Computed values

Crystal	Symmetry	Case	Functional	Remark	Result
Co3Pd	P-6m2	-	PBE	-	density of states within about 0.2 eV of the Fermi energy 1.030 states/eV per atom; average Fermi velocity 2.877 10⁵ m/s; spin polarization near E_F -70.26 %; largest single-site spin moment (m_max) 1.798 μ_B; Drude plasma energy ħω_p averaged over directions 5.823 eV; free-carrier plasma energy in the ab plane 6.062 eV
MnFeNi6	P4/mmm	-	PBE	-	density of states within about 0.2 eV of the Fermi energy 0.700 states/eV per atom; spin polarization near E_F -42.05 %; largest single-site spin moment (m_max) 3.291 μ_B
Ag2InVO5	P4mm	-	PBEsol	doubtful	density of states within about 0.2 eV of the Fermi energy 0.203 states/eV per atom
In₂Al₂N₃P	Pmm2, no. 25	in the unit cell of Ga₂Al₂N₃P	LDA	-	density of states within about 0.2 eV of the Fermi energy 0.057 states/eV per atom